Compound & Symmetry & System & Functional & Remark & Work function [eV] \\
\hline
Ca2FeO3Br & P4/nmm & 2D sheet, 1 ML & r2SCAN+rVV10 & not the ground state & 4.8 \\
SrNi2Ge2 (strontium nickel germanide) & I4/mmm & (101) facet, film thickness 11.5 Å & PBEsol & - & 4.4 \\
ScIrAl2 & - & (001) film, about 14 Å thick (on the ordered crystal's own axes) & HSE06 & - & 4.0 \\
MnFe2Ga intermetallic & Immm & (010) facet, film thickness 4.0 Å & PBEsol+SOC & - & 4.5 \\
CoGe2 & I4/mcm & (101) surface, 9.4 Å film & HSE06 & - & 4.7 \\
WAgCu intermetallic & - & (100) thin film, thickness ≈ 11 Å, Au substituted for the outermost Ag & AM05 & - & 4.3 \\
CaRhBi2 intermetallic & P4/nmm & (100) facet, film thickness 9.0 Å & OFR2 & - & 3.7 \\
Sc3Hf2ZrN6 (scandium hafnium zirconium nitride) & C2/m & (010) facet, film thickness 14.3 Å & r²SCAN & - & 2.6 \\
Hf2ZnN (hafnium zinc nitride) & - & (11-20) thin film, ~10 Å thick, indexed on the ordered crystal's axes, outermost Zn replaced by Cd & HSE06 & - & 3.5 \\
Nb2Al3 intermetallic & C2/m & (110) facet, film thickness 9.7 Å & optB86b-vdW & - & 3.9 \\
Ir6Al2B (iridium aluminum boride) & - & (111) thin film, thickness t ≈ 9 Å (ordered-cell indices) & PBEsol & - & 5.5 \\
Ti5Nb2 & C2/c & (001) surface, 5.4 Å film & HSE06 & doubtful: the cells may differ in a second way, such as a distortion that only some of them made, so their differences needn't come from the stated change & 3.5 \\
TiMn2S6 & C2/m & sheet, 1 layer & rVV10 & - & 5.9 \\
Sr4Mg3Ag intermetallic & - & (110) thin film, thickness t ≈ 11 Å (ordered-cell indices) & AM05 & - & 1.5 \\
FeCo6Ni2 & Immm & (110) surface, 9.3 Å film & r²SCAN & - & 4.2 \\
VTlF2 & R-3m & (11-20) surface, 8.2 Å film & HSE06 & doubtful & 2.8 \\
Ca2CuGe2 & C2/m & (010) surface, 8.6 Å film & LDA & - & 3.4 \\
Mo2N3 (molybdenum nitride) & Cm & (010) facet, film thickness 17.1 Å & r2SCAN+SOC & doubtful & 4.1 \\
Sc2RuIr intermetallic & - & (110) thin film, thickness ≈ 9 Å, Ag substituted for the outermost Ir & PBEsol & - & 4.2 \\
Ti4Nb4Ir & I4/mmm & (100) surface, 9.6 Å film & LDA & - & 3.0 \\
WCr5 intermetallic & C2/m & (100) facet, film thickness 8.6 Å & r²SCAN & - & 4.3 \\
HfPdSb (hafnium palladium antimonide) & Pnma & (010) facet, film thickness 8.7 Å & r²SCAN & - & 4.2 \\
Mg5Zn4 intermetallic & I4/mmm & (100) facet, film thickness 4.4 Å & LDA & - & 3.7 \\
Ru2Ir2CuAl3 intermetallic & R-3m & (11-20) facet, film thickness 8.4 Å & PBEsol & - & 5.0 \\